| compound | symmetry | case | functional | conduction band minimum below the vacuum level [eV] |
|---|---|---|---|---|
| TiP2O7 (titanium(IV) pyrophosphate) | Pa-3, no. 205 | (100) facet, top layer O, then P, from the bulk band edges | HSE06 | 6.43 |
| Ba2Se4Si | P21/m, no. 11 | (001) facet, top layer Ba, then Se, from the bulk band edges | HSE06 | 1.42 |
| BCl20Cs3Zr7 | R-3c, no. 167 | (0001) facet, top layer 5 Cl (out of ZrCl12), then 3 Zr, Cs3BCl6, Cl, 3 Zr and ZrCl12, from the bulk band edges | r2SCAN+rVV10 | 4.10 |
| MnO6Sr2Te | I4/m, no. 87 | (101) facet, top layer half a layer of Mn, then O, from the bulk band edges | r2SCAN+U | 1.74 |
| CdZnO2 | Pna21 | (110) surface, ending in ZnO over ZnO, from the bulk band edges | HSE06 | 5.55 |
| Ag3F8Fe | P1, no. 1 | (110) facet, top layer 2 F, then F and F, from the bulk band edges | HSE06 | 8.84 |
| α-O4TeV | P21/c, no. 14 | (001) facet, top layer O, then OTe, from the bulk band edges | r2SCAN+U | 4.35 |
| Sr8N4S | F-43m | (311) surface, ending in half a plane of Sr over Sr and Sr, from the bulk band edges | HSE06 | 1.34 |
| SbSe2 | C2/m, no. 12 | (20-1) facet, top layer Se, then Se and Sb, from the bulk band edges | r2SCAN+rVV10 | 4.33 |
| BaMg2O8P2 | R-3, no. 148 | (01-12) facet, top layer O, then Mg, O and O, from the bulk band edges | r2SCAN | 0.19 |
| C14H14MnN10 | P21/c, no. 14 | (100) facet, top layer H (out of HN), then C, N, H, C, C, H, H, C, C, H, C, C, H, H, N, N, H, H, C, C, H, C, C, H, H, C, C, H, N, C, N, N, HN and Mn, from the bulk band edges | r2SCAN+rVV10 | 3.72 |
| NaY(BH4)4 | C2221 | (100) surface, ending in half a plane of H over 2 H (out of B2H2), 2 B (out of B2H2), 2 H, half a plane of H and 2 H, from the bulk band edges | HSE06 | 2.73 |
| Bi2BrEuO4 | P4/mmm, no. 123 | (114) facet, top layer BiO2, then EuBr, from the bulk band edges | r2SCAN | 4.75 |
| BaAl4S7 | Pmn21 | (100) surface, ending in half a plane of BaS over AlS2, from the bulk band edges | HSE06 | 2.01 |
| Al8Ge3Sr14 | R-3, no. 148 | (0001) facet, top layer half a layer of Sr, then Al, from the bulk band edges | HSE06 | 2.47 |
| SbO(AsO4) | P212121 | (011) surface, ending in O over O, As and O, from the bulk band edges | r2SCAN | 6.06 |
| SrCaZnAsP | Cmc21 | (010) surface, ending in Sr over As, from the bulk band edges | r2SCAN | 1.73 |
| MnPSe3 (manganese phosphorus triselenide) | R-3, no. 148 | (10-11) facet, top layer P, then Se, from the bulk band edges | r2SCAN+rVV10 | 4.25 |
| Sr2SiO3Cl2 | I4/m | (110) surface, ending in half a plane of Cl over 2 O, from the bulk band edges | r2SCAN | 1.74 |
| BiMnO6Sn | P42nm, no. 102 | (210) facet, top layer 4 O, then O, BiMnSnO (out of BiMnSnO2) and 3 O, from the bulk band edges | r2SCAN | 6.29 |
| AgFSrTe | P4/nmm, no. 129 | (100) facet, top layer AgFSrTe, then AgFSrTe, from the bulk band edges | r2SCAN | 2.21 |
| Zn3Mo2O9 | P21/m | (010) surface, ending in half a plane of Zn over 2 O, from the bulk band edges | r2SCAN | 3.81 |
| Ca3V2O8 (calcium orthovanadate) | C2/m, no. 12 | (001) facet, top layer Ca, then 3 O, from the bulk band edges | HSE06 | 0.15 |
| Ca5SSe4 | Immm, no. 71 | (001) facet, top layer half a layer of CaSe, then CaSe, CaSe and CaSe, from the bulk band edges | r2SCAN+rVV10 | 2.58 |
| Mg4SSe2Te | P-4m2, no. 115 | (100) facet, top layer Mg2TeS, then Mg2Se2, from the bulk band edges | r2SCAN+rVV10 | 3.36 |
| olivine-type Ca2GeS4 | - | (110) facet, top layer S, then S, from the bulk band edges | r2SCAN+rVV10 | 3.98 |
| As2Sr4Te | Fd-3m, no. 227 | (111) facet, top layer half a layer of As, then Te, from the bulk band edges | r2SCAN+rVV10 | 3.43 |
| O8SeTe3 | P-1, no. 2 | (100) facet, top layer O, then O, half a layer of Te and SeO, from the bulk band edges | HSE06 | 2.86 |
| ZnNi4O5 | Immm | (010) surface, ending in ZnNi4O5 over ZnNi4O5, from the bulk band edges | r2SCAN+U | 2.25 |
| Cu2ScO4 | I41/a | (110) surface, ending in O over 2 Cu, from the bulk band edges | r2SCAN | 5.57 |
| SrCoRuO6 | P312 | (10-11) surface, ending in 2 O over Ru, from the bulk band edges | r2SCAN+U | 5.48 |
| IInTe | P21/c, no. 14 | (100) facet, top layer I, then Te, from the bulk band edges | r2SCAN+rVV10 | 4.26 |